Computed values

GaAs in #216, ordered alloy with yttrium at a site fraction x = 1/8 on the gallium sublattice, F-43m Ga7YAs8 cell, zero net charge, [111] tensile loading, transverse and shear stresses relaxed / r²SCAN / ε_trans along [1-10] at ε_axial = +13.8%: -2.6 % / ε_trans along [1-10] at ε_axial = +15%: -2.7 %
Si in #227, ordered alloy with indium at a site fraction x = 1/16 on the silicon sublattice, F-43m Si15In cell, zero net charge, [111] tensile loading, transverse and shear stresses relaxed / r²SCAN / ε_trans (⊥ load, ⊥ [1-10]) at ε_axial = +15%: -2.2 % / ε_trans (⊥ load, ⊥ [1-10]) at ε_axial = +17.5%: -2.5 % / ε_trans (⊥ load, ⊥ [1-10]) at ε_axial = +18.8%: -2.7 % / ε_trans (⊥ load, ⊥ [1-10]) at ε_axial = +20%: -3.1 %